Calculated properties

PBEsol on HSE06 geometries gives C_B-Si_B in BN (space group F-43m) (charge +1, spin 1/2, about Cs symmetry, nucleus: B with 4 N at 1.55 to 1.61 Å, 2.58 Å from the atom with the most spin, mean of 2 alike) (remark: this charge is never the stable one) an isotropic ¹¹B hyperfine coupling constant of 3.60 MHz, a ¹¹B anisotropic hyperfine constant b (A∥ = a + 2b) of 1.13 MHz, an e²qQ/h for ¹¹B of 0.53 MHz and a spin density integrated over the atom's Voronoi cell of 0.010 electrons.
r2SCAN on HSE06 geometries predicts that Al_Zr-Si_Zr in monoclinic ZrO2 (space group P21/c) (charge 0, spin 1/2, about C1 symmetry, nucleus: Al with 6 O at 1.87 to 2.02 Å, part of the defect, 4.98 Å from the atom with the most spin) (remark: a lower, rearranged state exists) has a quadrupole coupling constant CQ(²⁷Al) of 5.60 MHz and a spin density integrated over the atom's Voronoi cell of 0.000 electrons.
r2SCAN+rVV10 predicts that the removal of one surface atom as GeF(g) on half-OH, half-H terminated Ge(100)-(2×1) surface (one of each per dimer, every OH on the same side of the row) with F in place of 0.8 OH per nm² (A = 1.28 nm² per surface cell) (remark: not checked against measurements; an upper bound) has a removal energy at the easiest site found, with any ligands taken from the surface of 4.95 eV.
RPBE gives Zr at the [001] Σ13 (510) symmetric tilt grain boundary in bcc Mo (0.76 nm² per solute atom) (remark: the same calculation in r2SCAN missed its lab check) a segregation energy at the most stable site, relative to a substitutional site in bulk Mo (negative = favorable segregation) of -1.18 eV.
PBEsol on HSE06 geometries predicts that a Bi_Si center in sinoite (Si2N2O) (charge -2, spin 1/2, about C1 symmetry, nucleus: Si with 1 O at 1.63 Å and 3 N at 1.64 to 1.79 Å, 2.95 Å from the atom with the most spin) (remark: this charge is never the stable one; the isotropic part lacks core polarization) has a ²⁹Si Fermi contact term of 3.49 MHz and an A_dip(²⁹Si) (A∥ = A_iso + 2A_dip) of 0.25 MHz.
rev-vdW-DF2 gives the band of the O-H stretch of weakly hydrogen-bonded OH bonded to Si and Zn (one mode per cell) at the reacting site before the step Zn-O-H* + Hf(NMe2)4 → Zn-O-Hf(NMe2)3* + HNMe2 (earlier: ZnMe2 binds at O-H and loses Me as CH4, then H2O replaces the grafted group's Me with OH, releasing CH4) on α-cristobalite SiO2(101) with 4.9 single silanols per nm² (1.6 nm² cell) (remark: such values missed their lab check in r2SCAN+rVV10) a harmonic normal-mode frequency of 3527 cm^-1.
PBEsol on HSE06 geometries predicts that Y_Zr-Y_Zr in zircon (ZrSiO4) (charge -1, spin 1/2, about Cs symmetry, nucleus: Y with 8 O at 2.17 to 2.39 Å, part of the defect, 2.34 Å from the atom with the most spin) has a spin density integrated over the atom's Voronoi cell of -0.004 electrons.
r2SCAN+rVV10 predicts that adsorbed MoF6 on bare Pd(111) (associative (non-dissociative) adsorption at 0.95 nm⁻²) has a surface deformation energy of 0.01 eV, a distortion energy of the adsorbate, E_dist,ads of 0.19 eV, an interaction energy of the deformed adsorbate and surface of -1.18 eV and a nonlocal vdW term of the adsorption energy of -0.36 eV.
HSE gives zinc on the hafnium site near the interface of a-HfO2 on a-InGaZnO4 (0.5 Å deep in the a-HfO2 layer measured from interface 2, bonded to 8 O) (remark: one site in one model) a net spin moment, q = -1 of 1 Bohr magnetons, a shortest interatomic distance from the Zn atom to a bonded neighbour, O, charge state -1 of 1.989 angstrom, a Q(Zn) from IAO analysis, charge state -1 of 1.52 e and a Hirshfeld spin on the main spin-bearing atom, O, q = -1 of 0.54 Bohr magnetons.
HSE06 on r2SCAN geometries gives a Zn atom (bonded to 4 O; 3.48 Å from the defect) at an O vacancy holding one H (charge -1; as H on metal; the missing O was bonded to 2 In and 2 Zn; nearest metals Zn at 1.9 Å, In at 2.1 Å, Zn at 2.7 Å, In at 3.0 Å and Ga at 3.2 Å) in amorphous 1:1:2 indium-gallium-zinc oxide (remark: such values missed their lab check; a learned potential made the glass; metals trap two of the electrons, and in HSE06 such forms are almost never as stable as charge +1) a ⁶⁷Zn quadrupolar coupling constant C_Q of -25.0 MHz.
HSE06 ΔSCF on r2SCAN geometries predicts that a Zn atom (neighbours O at 1.92, 1.94 and 2.27 Å; H at 1.58 Å; nearest metal Zn at 2.73 Å; 1.58 Å from the defect) at interstitial H (charge -1; as H on metal; nearest metals Zn at 1.6 Å, Zn at 2.0 Å, Zn at 2.7 Å, Zn at 2.9 Å and Zn at 3.0 Å) in a-Ga-Zn-O (cation ratio Ga:Zn = 1:2) (remark: not checked against measurements; a learned potential made the glass; usually not the lowest form at this charge; includes a lasting rearrangement of the glass; without the cell's charged background, about 0.2 eV higher per unit of positive charge) has a Zn 2p chemical shift in binding energy, referenced to the average of all Zn sites in the defect-free film of 0.41 eV.
r²SCAN gives an In atom (neighbours O at 2.09, 2.10, 2.16, 2.17, 2.27 and 2.60 Å; nearest metal Zn at 3.08 Å) in amorphous 1:4:1 indium-gallium-zinc oxide (undefected host, quenched structure no. 4) (remark: not checked against measurements; a learned potential made the glass) an In 1s BE shift (initial state only) vs. mean In BE of the defect-free film of -0.11 eV.
HSE06+D3(BJ)//r2SCAN+rVV10 predicts that a 2-atom Ag cluster on monolayer 1T-SnS2 (unreacted with the surface) (remark: the same calculation in r2SCAN+rVV10 missed its lab check; the program warned about an electronic state) has an E(heaped or upright) − E(flat-lying) of 0.34 eV.
r²SCAN gives La on Hf's site next to Ta on Hf's site in HfZrO4 (space group Pc) (polar orthorhombic phase, Hf and Zr in alternate (001) planes, charge 0, atom: Ta with 7 O at 1.88 to 2.24 Å, part of the defect) a ground-state q_Bader(Ta) of 2.92 e.
HSE predicts that oxygen vacancy near the a-La2O3/a-SiO2 interface (6.1 Å deep in the a-La2O3 layer measured from interface 1, bonded to 4 La) (remark: one site in one model) has a net spin moment, q = +2 of 0.00 Bohr magnetons and a shortest La–La internuclear distance across the vacancy with defect charge q = +2 of 4.38 angstrom.
HSE06-D3(BJ)//r2SCAN+rVV10 predicts that the etch step (*N)2(*NH)Si(OH) + H2O(g) + H2O(g) → (*N)2Si(OH)2···*NH2 + H2O(g) (H2O adding across the Si-N back bond (to *NH), with a second H2O as the proton's relay) on a-Si3N4 surface model with 4.3 NH2 sites and 4.3 NH sites per nm² (at the Si initially bonded to O (1.64 Å) and three N (1.71, 1.79 and 1.86 Å), 1.16 nm² cell) (remark: one patch of a glass that a learned potential made; one site of one small amorphous model; the surface is metastable, as it has a lower form) has a calculated thin-slab energy gap before the reaction step, taking surface states into account of 4.48 eV, a HOMO level of the slab before the etch step (E_vac = 0) of -5.35 eV and an energy of the lowest unoccupied state of the initial slab, referenced to vacuum of -0.87 eV.